Calculated properties

tetragonal Co4GaMn3(114) slab [I4/mmm, No. 139] by r2SCAN -> work function φ 4.52 eV